Simulation summary

We ran the Boltzmann equation for a metal (on r2SCAN's electron-phonon coupling, with PBEsol's spin-orbit correction) on tetragonal HfTa4WGa4 (P4/m) (spin-orbit: if heavy) and found that its ρph(300 K) is 22.95 μΩ·cm, its lowest principal value of ρe-ph at 300 K from r2SCAN with any correction for spin-orbit interaction is 13.70 μΩ·cm, its maximum-to-minimum directional resistivity ratio from r2SCAN with any spin-orbit coupling correction is 2.53, its electronic mean free path ℓ at T = 300 K from r²SCAN, with any spin–orbit coupling correction included is 10.2 nm, its Drude relaxation time at 300 K (r2SCAN, with any spin-orbit correction) is 18.4 fs and its 300 K resistivity of 8-nm-wide square nanowires from r2SCAN, corrected for spin-orbit interaction where applicable is 28.2 μΩ·cm.
When orthorhombic Nb3Be2Si2 (Immm) (spin-orbit: if heavy) is calculated with phonons alone in r2SCAN, at 300 K, the ρph(300 K) is 17.79 μΩ·cm and the electronic mean free path ℓ at T = 300 K from r²SCAN, with any spin–orbit coupling correction included is 10.2 nm.